Simulation summary

Compound  Symmetry  Case  Theory  Average volume per atom [Å³/atom]
Mg$_{4}$ZnO$_{5}$  R$\bar{3}$m, #166  -1.6% biaxial strain parallel to (0001)  rigid-ion Morse (force field)  9
TiRuC  Pmn2$_{1}$, #31  -  DFT (PBEsol)  12
Sn$_{2}$PbSi$_{5}$  P$\bar{4}$2m, #111  under uniaxial strain of -0.75% in the [001] direction  DFT (PBEsol)  25
In$_{7}$P$_{4}$Sb$_{3}$  R3m, #160  -  DFT (PBEsol)  29